Calculated properties

| Crystal | Symmetry | System | Functional | Transverse speed of sound in a polycrystal [km/s] | Elastic Debye temperature [K] |
|---|---|---|---|---|---|
| In4AlP3As2 | I-4m2, #119 | - | r2SCAN meta-GGA | 2.735 | 307.6 |
| Mn2PtNiN | P4/mmm, #123 | at 10 GPa | r2SCAN meta-GGA | 3.188 | 470.2 |